compound; space group; theory; calculated E_g (direct) [eV]
CuHg2InSe4; I-4; hybrid DFT (HSE06); 0.293